Compound & Symmetry & Case & Theory & Electronic DOS in a window of about ±0.4 eV centered on the Fermi energy [states/eV per atom] \\
\hline
magnesium lanthanum nickel antimonide (MgLa$_{2}$Ni$_{3}$Sb$_{4}$) & P-4m2, tetragonal & neutral Vac$_\text{Ni}$ (5-fold site), periodic cell with 30 atoms & PBEsol & 0.395 \\
In$_{2}$SbSe & P4/mmm, tetragonal & Bi$_\text{In}$ (next to 2 Sb and 4 Se), 1 out of 16 & HSE06 & 0.270 \\
Ti2AlC MAX phase & P63/mmc & Cl substituting for C, 1 in 8 & r2SCAN+SOC & 0.432 \\
hafnium tantalum carbide (Hf$_{3}$Ta$_{4}$C$_{7}$) & C2/m, monoclinic & neutral Vac$_\text{Ta}$ (site 2 of 2), periodic cell with 42 atoms & AM05 & 0.214 \\